DFT results

[B3LYP] SnPbK2Br6 (P4/mmm), at 0.5 GPa: calculated minimum direct band gap = 1.763 eV
[DFT-PBEsol] LaN (Fm-3m), on the lattice of LaO: average distance from each atom to its closest neighbor = 2.550 angstrom, ⟨d⟩ from the N site to its 6 NNs = 2.550 angstrom
[DFT-PBEsol] antifluorite PbMg2: bulk modulus B0 = 40 GPa; vs experiment: bulk modulus = 38.6 GPa (Voigt average from measured stiffnesses)
[DFT-PBE] MoTa (Cmmm), +1.5% biaxial strain in the (100) plane: density of electronic states g(E) within roughly 0.2 eV on either side of the Fermi level = 0.748 states/eV per atom, average band velocity magnitude at EF = 6.356 10⁵ m/s, strain-induced change in total energy = 8.985 meV/atom, ⟨σ∥⟩ (tension positive) = 5.381 GPa
[PET-OMat-S (machine-learned potential)] Al5GaN6 (P3m1): E_form = -1.31 eV/atom
[MACE-MPA-0 (machine-learned potential)] Cr2HfN3 (I4/mmm) (remark: without LO-TO splitting): highest-frequency Γ mode without LO–TO splitting = 434 cm^-1
[PBE0@PBE] Tl3AsSe2S (Cm), +0.8% uniaxial strain along [001]: calculated VBM–CBM gap = 2.13 eV
[DFT-PBEsol] RuNiGe2 (P4/mmm), on the lattice of RuNiSi2: ρλ perpendicular to the c-axis = 9.518 10⁻¹⁶ Ω m², c-axis resistivity scaling figure of merit (ρ0λ) = 14.27 10⁻¹⁶ Ω m²